Computed values

1. SrPd(SeO3)2 (C2/c): r²SCAN elastic constant C11 52.6 GPa, elastic constant C12 31.2 GPa, elastic constant C13 40.0 GPa, elastic constant C22 101 GPa, elastic constant C23 47.0 GPa, elastic constant C33 86.4 GPa
2. TbKP4O12 (P21): r²SCAN elastic constant C44 32.4 GPa, elastic constant C55 55.4 GPa, elastic constant C66 43.9 GPa, elastic constant C15 -8.7 GPa, elastic constant C25 -13.4 GPa, elastic constant C35 2.4 GPa
3. AuPt6Mo (P4/mmm): r²SCAN elastic constant C11 338 GPa, elastic constant C12 218 GPa, elastic constant C13 214 GPa, elastic constant C33 323 GPa, elastic constant C44 93.1 GPa, elastic constant C66 95.8 GPa
4. C12H16I3KMnO15 (P1): r2SCAN+U+rVV10 elastic constant C44 4.3 GPa, elastic constant C55 12.7 GPa, elastic constant C66 8.9 GPa, elastic constant C14 -1.1 GPa, elastic constant C15 1.2 GPa, elastic constant C16 2.1 GPa
5. Ga4AuMg5 (P4/mmm): r²SCAN elastic constant C11 64.9 GPa, elastic constant C12 61.6 GPa, elastic constant C13 53.5 GPa, elastic constant C33 67.7 GPa, elastic constant C44 31.3 GPa, elastic constant C66 30.8 GPa
6. HgCa3 (Pnma): r²SCAN elastic constant C11 36.0 GPa, elastic constant C12 23.7 GPa, elastic constant C13 23.5 GPa, elastic constant C22 36.9 GPa, elastic constant C23 11.8 GPa, elastic constant C33 36.6 GPa
7. Mg6Ca6Ba (Immm): r²SCAN elastic constant C11 42.0 GPa, elastic constant C12 17.2 GPa, elastic constant C13 11.5 GPa, elastic constant C22 43.6 GPa, elastic constant C23 9.0 GPa, elastic constant C33 51.9 GPa
8. Sc6SbAs3P2 (C2/m): r²SCAN elastic constant C11 192 GPa, elastic constant C12 37.5 GPa, elastic constant C13 40.6 GPa, elastic constant C22 162 GPa, elastic constant C23 71.1 GPa, elastic constant C33 160 GPa
9. natroxalate (sodium oxalate): r²SCAN elastic constant C11 52.3 GPa, elastic constant C12 37.3 GPa, elastic constant C13 24.4 GPa, elastic constant C22 114 GPa, elastic constant C23 24.5 GPa, elastic constant C33 78.1 GPa
10. Pt4Pd3Zr2 (C2/m): r²SCAN elastic constant C44 104 GPa, elastic constant C55 73.5 GPa, elastic constant C66 103 GPa, elastic constant C15 18.9 GPa, elastic constant C25 1.0 GPa, elastic constant C35 -34.5 GPa
11. CoNiTeO6 (P42nm): r2SCAN+U elastic constant C11 254 GPa, elastic constant C12 160 GPa, elastic constant C13 137 GPa, elastic constant C33 407 GPa, elastic constant C44 105 GPa, elastic constant C66 181 GPa
12. Ag4Y3La (P4/mmm): r²SCAN elastic constant C11 104 GPa, elastic constant C12 42.8 GPa, elastic constant C13 54.5 GPa, elastic constant C33 92.5 GPa, elastic constant C44 27.8 GPa, elastic constant C66 21.8 GPa
13. gallium phosphate (P21): r²SCAN elastic constant C11 46.0 GPa, elastic constant C12 -4.9 GPa, elastic constant C13 13.4 GPa, elastic constant C22 56.0 GPa, elastic constant C23 18.7 GPa, elastic constant C33 59.4 GPa
14. Ca2Mg12Pd7 (P-6): r²SCAN elastic constant C11 90.4 GPa, elastic constant C12 50.5 GPa, elastic constant C13 55.0 GPa, elastic constant C33 72.7 GPa, elastic constant C44 32.0 GPa
15. Na2Ba2B10O19H2 (C2): r²SCAN elastic constant C46 -3.6 GPa
16. BiAgSrTe3 (P21/m): r2SCAN+rVV10 elastic constant C11 42.2 GPa, elastic constant C12 25.8 GPa, elastic constant C13 29.4 GPa, elastic constant C22 75.5 GPa, elastic constant C23 23.7 GPa, elastic constant C33 65.7 GPa